O diffusion along the (21-31) twin boundary in hcp Ru by RPBE (remark: the same calculation in r2SCAN missed its lab check) -> interstitial O migration energy along [-12-1-3] 0.56 eV, migration barrier of the interstitial O (in the plane, perpendicular to [-12-1-3]) 1.59 eV
oxygen diffusion in the Mo lattice by RPBE (remark: the same calculation in r2SCAN missed its lab check; the path in the bulk is nearly flat, and its top is unsure) -> O interstitial migration energy barrier 0.10 eV
O diffusion along the coincidence interface of Ir(111) with TiN(001), 16:11 supercell match, relative rotation 4.3°, with the strain (3.6% and 0.3%) applied to TiN by RPBE (remark: the same calculation in r2SCAN missed its lab check; an idealized interface) -> interstitial O migration energy along [-101] 1.43 eV, interstitial O migration energy along [1-21] 1.43 eV